Calculations on PdNiCu4 in P4/mmm with BEEF-vdW (remark: doubtful: it includes the strain energy of another functional's geometry) yield an E_form of 0.00 eV/atom.
Calculations on Na2SrSeS in C2/m with DFT-LDA (remark: doubtful: it includes the strain energy of another functional's geometry) yield an E_form of -1.53 eV/atom.
With r2SCAN meta-GGA, we obtain for Ag-site vanadium in 3R-silver indium oxide (substituted fraction x = 1/13) (remark: doubtful: the moment doesn't fit the electron count, so bands are partly filled on this k-mesh) a total spin magnetic moment of the cell of 2.631 μ_B and a highest spin moment of any atom of 1.805 μ_B.
With DD-r2SCANH, we obtain for a neutral N-site vacancy (site 2 of 3) in TaLaCa2N4 in Pmn21 (supercell of 32 atoms) (remark: doubtful) a theoretical widest DOS gap near the Fermi level E_F of 1.202 eV.
With rev-vdW-DF2, we obtain for β-zirconium monosilicide in Cmcm a density of states N(E) averaged over approximately E_F ± 0.4 eV of 0.338 states/eV per atom.
With r2SCAN meta-GGA, we obtain for a (100)-oriented SnInMg2Sr surface in I4mm (4.7 Å thick film) a work function of 3.43 eV.
Calculations on the (110) surface of NiB in I41/amd (6.2 Å film) with HSEsol yield a theoretical energy gap of 0.00 eV. Experimentally, bulk NiB (Cmcm) has a band gap of 0 eV (metallic, no gap).
With HISS, we obtain for a neutral Ta vacancy (site 2 of 3) in Ta10Ga6C in P-31m (34-atom cell) a density of states N(E) averaged over approximately E_F ± 0.4 eV of 0.340 states/eV per atom.